We ran optB88-vdW on NaGeBiTe3 in #156 and found that its average electron effective mass is 0.17 m_e.